GdNi4Sn in Cmmm, #65; HSE12; net magnetic moment 1.64 μB/atom
Al6MoWCo4 in I4/mmm, #139; DFT (LDA); net magnetic moment 0.00 μB/atom
PrAgO in P4/nmm, #129; PBEsol+SOC; net magnetic moment 0.65 μB/atom
CoCuAl2 in P4/mmm, #123, keeping the TiCuAl2 lattice; DFT (LDA); net magnetic moment 0.00 μB/atom
HfV2Se4 in Imma, #74; DFT-PBEsol; net magnetic moment 0.00 μB/atom
AgCrO2 in Cmcm, #63; DFT-r2SCAN; net magnetic moment 0.00 μB/atom
VTl2F4 in I4/mmm, #139, (001)-plane biaxial strain: +2.4%, cell clamped out of plane; HISS; net magnetic moment 0.43 μB/atom
Sc4IrAu in P4/mmm, #123, keeping the Ti4IrAu lattice; WC; net magnetic moment 0.49 μB/atom